[DFT-LDA] Hf-Co-Zn compound Hf3Co4Zn (#166): theoretical band gap = 0.00 eV
[WC] Au2GaAlO4 (gold gallium aluminum oxide) (#51): theoretical band gap = 0.26 eV
[HISS+SOC] Au2 O1 S3 Y2 (#6): theoretical band gap = 2.93 eV
[r²SCANh] NaBiHf2O6 (R3): theoretical band gap = 4.39 eV